DFT results

## SiS2 (space group C2221)
rev-vdW-DF2 results
harmonic mean of the directional hole effective masses: 1.767 m_e